## ErBi2O4I [No. 123]
GGA-PBEsol results
theoretical width of the largest electronic gap close to E<sub>F</sub>: 0.443 eV
theoretical E<sub>LUMO</sub> − E<sub>HOMO</sub>: 0.443 eV

## Sn3SiGe4C8 [Fmm2]
GW (G₀W₀@PBE) results
theoretical energy band gap: 2.0 eV

## Ni<sub>5</sub>O<sub>8</sub> [No. 12]
HSE results
remark: not the ground state
maximum local spin moment: 1.680 μ_B

## Zn2ZrTiSn2O10 [Cm]
GGA-PBEsol results
formation enthalpy: -2.2 eV atom⁻¹

## IrTaSi [Pnma], bismuth at the iridium position, 1 out of 8
HSE results
electronic density of states near the Fermi level (within about 0.4 eV): 0.283 states/eV per atom

## W<sub>2</sub>Si [No. 70], (010) slab, 6.3 Å thick
HSE results
electronic density of states near the Fermi level (within about 0.2 eV): 0.543 states/eV per atom

## Zn<sub>4</sub>ScLa<sub>3</sub> [No. 123]
r²SCAN results
cell volume per atom: 24 Å³/atom

## radium oxide (RaO) [No. 194], (11-20) slab, 3.9 Å thick
GGA-PBEsol results
surface energy γ: 0.3 J/m2

## NiCo<sub>3</sub>Fe<sub>3</sub> [No. 160], (11-20) slab, 3.7 Å thick
GGA-PBEsol results
total magnetic moment per atom: 2.1 μ_B/atom

## AgLa<sub>3</sub>O<sub>6</sub> [No. 10], Lu<sub>La</sub> defect (6-fold site), substitution level 1/12
mBEEF results
remark: doubtful: it includes the strain energy of another functional's geometry
substitution energy: 0.4 eV

## MnNi2Ga3 [P4/mmm], (110) surface, 7.7 Å film
N12 results
remark: doubtful: it includes the strain energy of another functional's geometry
surface energy γ: 1.6 J/m2

## GaAg<sub>3</sub>Au<sub>3</sub> [No. 176]
r2SCAN+SOC results
electronic density of states near the Fermi level (within about 0.4 eV): 0.274 states/eV per atom

## Pt2CuAl [I4/mmm]
GGA-PBEsol results
formation enthalpy: -0.7 eV atom⁻¹

## europium (Eu) [No. 194], (10-10) slab, 9.9 Å thick
r²SCAN results
total magnetic moment per atom: 8.1 μ_B/atom

## ordered Sn<sub>0.5</sub>Ge<sub>2</sub>Si<sub>0.5</sub>N<sub>4</sub> [No. 82]
DD-RSH-CAM results
theoretical width of the largest electronic gap close to E<sub>F</sub>: 3.797 eV
theoretical E<sub>LUMO</sub> − E<sub>HOMO</sub>: 3.797 eV

## Al<sub>2</sub>Ga<sub>6</sub>N<sub>5</sub>P<sub>3</sub> [No. 8], As<sub>P</sub> defect (site 3 of 3), substitution level 1/6
GGA-PBEsol results
electronic density of states near the Fermi level (within about 0.4 eV): 0.045 states/eV per atom

## SiSSe [C2/m], As substituting for S, 10% As
HISS results
theoretical width of the largest electronic gap close to E<sub>F</sub>: 2.167 eV
theoretical E<sub>LUMO</sub> − E<sub>HOMO</sub>: 2.167 eV
net spin magnetization integrated over the cell: 1 μ_B
maximum local spin moment: 0.407 μ_B

## La<sub>4</sub>Ge<sub>3</sub> [No. 220], Bi<sub>Ge</sub> defect, substitution level 1/12
r²SCAN results
unit-cell parameter a: 9.439 Å
mean distance between the dopant and its 8 nearest neighbours: 3.371 Å
relative change in volume per atom: 1.406 %

## AlAu<sub>2</sub>Ag<sub>6</sub> [No. 71]
PET-OMAD-S (machine-learned potential) results
VRH shear modulus G: 37.20 GPa
Young's modulus (Voigt–Reuss–Hill average): 101.3 GPa
highest zone-center phonon frequency of the computed cell: 204.1 1/cm
E<sub>mix</sub> (ref. Ag<sub>8</sub>Al and Au<sub>8</sub>Al, both I4/mmm): -22.92 meV/atom
VRH Poisson's ratio: 0.362
v<sub>L</sub> (polycrystal): 3.793 km s⁻¹

## ScSrPO [No. 26], O<sub>i</sub><sup>0</sup> defect, supercell of 32 atoms
DD-RSH-CAM results
theoretical width of the largest electronic gap close to E<sub>F</sub>: 2.801 eV
theoretical E<sub>LUMO</sub> − E<sub>HOMO</sub>: 2.801 eV

## SnPbSr<sub>2</sub>O<sub>6</sub> [No. 14], (010) slab, 8.8 Å thick
r²SCAN results
ionisation energy: 6.2 eV

## aluminum diboride (AlB<sub>2</sub>) [No. 191], Rh<sub>Al</sub> defect, substitution level 1/18
BEEF-vdW results
remark: doubtful
substitution energy: 0.3 eV

## ordered In<sub>0.25</sub>Ga<sub>0.75</sub>P<sub>0.25</sub>Sb<sub>0.75</sub> [No. 1], Ge<sub>Sb</sub> defect (next to 3 Ga and 1 In), substitution level 1/12
r²SCAN results
unit-cell parameter a: 4.236 Å
lattice parameter b: 7.394 Å
unit cell dimension c: 7.458 Å
mean distance between the dopant and its 4 nearest neighbours: 2.471 Å
relative change in volume per atom: -1.678 %

## ordered Cd<sub>0.25</sub>Zn<sub>0.75</sub>Te [No. 25], V<sub>Zn</sub><sup>0</sup> defect (site 1 of 2), 32-atom cell, μ<sub>i</sub> = μ<sub>i</sub>(pure element)
r²SCAN results
remark: doubtful
formation energy E<sub>f</sub>: 2.4 eV

## AlCu<sub>5</sub>Ni<sub>6</sub> [No. 71], (001) slab, 10.7 Å thick
HSE results
E<sub>vac</sub> − E<sub>F</sub>: 4.7 eV

## Co<sub>3</sub>SrGe<sub>2</sub> [No. 191]
HISS results
electronic density of states near the Fermi level (within about 0.4 eV): 0.323 states/eV per atom

## Ga<sub>2</sub>ZnPdSc<sub>4</sub> [No. 166]
SevenNet-0 (machine-learned potential) results
remark: without LO-TO splitting
highest optical phonon frequency at Γ: 168 1/cm

## PtTe [No. 166], Ca<sub>Pt</sub> defect, 12.5% Ca doping
r2SCAN+SOC results
electronic density of states near the Fermi level (within about 0.4 eV): 0.478 states/eV per atom

## RhIr<sub>2</sub>S<sub>8</sub> [No. 2]
LDA results
remark: doubtful: it includes the strain energy of another functional's geometry
formation enthalpy: -0.7 eV atom⁻¹

## In<sub>2</sub>TeMoO<sub>8</sub> [No. 65]
GGA-PBEsol results
cell volume per atom: 13 Å³/atom

## ordered CaAuAs<sub>0.5</sub>Sb<sub>0.5</sub> [No. 156]
SevenNet-0 (machine-learned potential) results
softest optical mode frequency at q = 0 (negative if unstable): 39.65 1/cm

## Al<sub>2</sub>In<sub>5</sub>NP<sub>6</sub> [No. 8]
HSE results
theoretical width of the largest electronic gap close to E<sub>F</sub>: 1.058 eV
theoretical E<sub>LUMO</sub> − E<sub>HOMO</sub>: 1.058 eV